Calculated properties

Cu₂CdGeTe₃Se (space group #8)
functional: r2SCAN+rVV10
vibrational free energy (50 K): 22 meV/atom
vibrational free energy (100 K): 16 meV/atom
vibrational free energy (200 K): -10 meV/atom
vibrational free energy (298 K): -48 meV/atom
vibrational free energy (600 K): -207 meV/atom
vibrational free energy (1000 K): -477 meV/atom

aluminum antimonide (AlSb) (space group #136)
functional: r2SCAN+rVV10
vibrational free energy (50 K): 35 meV/atom
vibrational free energy (100 K): 31 meV/atom
vibrational free energy (200 K): 11 meV/atom
vibrational free energy (298 K): -18 meV/atom
vibrational free energy (600 K): -151 meV/atom
vibrational free energy (1000 K): -385 meV/atom

thortveitite-type In₂Si₂O₇
functional: r2SCAN meta-GGA
vibrational free energy (50 K): 85 meV/atom
vibrational free energy (100 K): 84 meV/atom
vibrational free energy (200 K): 76 meV/atom
vibrational free energy (298 K): 62 meV/atom
vibrational free energy (600 K): -13 meV/atom
vibrational free energy (1000 K): -165 meV/atom

Tl6TeO6 (space group R-3)
functional: r2SCAN meta-GGA
vibrational free energy (50 K): 37 meV/atom
vibrational free energy (100 K): 30 meV/atom
vibrational free energy (200 K): 4 meV/atom
vibrational free energy (298 K): -31 meV/atom
vibrational free energy (600 K): -179 meV/atom
vibrational free energy (1000 K): -434 meV/atom

Ba2Zn2P3 (space group C2/m)
functional: r2SCAN+rVV10
vibrational free energy (50 K): 30 meV/atom
vibrational free energy (100 K): 25 meV/atom
vibrational free energy (200 K): 5 meV/atom
vibrational free energy (298 K): -27 meV/atom
vibrational free energy (600 K): -166 meV/atom
vibrational free energy (1000 K): -411 meV/atom

BiGa2RuO8 (space group Cmmm)
functional: r2SCAN meta-GGA
vibrational free energy (50 K): 69 meV/atom
vibrational free energy (100 K): 68 meV/atom
vibrational free energy (200 K): 60 meV/atom
vibrational free energy (298 K): 45 meV/atom
vibrational free energy (600 K): -36 meV/atom
vibrational free energy (1000 K): -199 meV/atom

PtH₂Cl₆ (space group #15)
functional: r2SCAN+rVV10
vibrational free energy (50 K): 70 meV/atom
vibrational free energy (100 K): 65 meV/atom
vibrational free energy (200 K): 46 meV/atom
vibrational free energy (298 K): 18 meV/atom
vibrational free energy (600 K): -107 meV/atom
vibrational free energy (1000 K): -328 meV/atom

CaV(CO₃)₂ (space group #148)
functional: r2SCAN+U
vibrational free energy (50 K): 104 meV/atom
vibrational free energy (100 K): 103 meV/atom
vibrational free energy (200 K): 96 meV/atom
vibrational free energy (298 K): 83 meV/atom
vibrational free energy (600 K): 11 meV/atom
vibrational free energy (1000 K): -132 meV/atom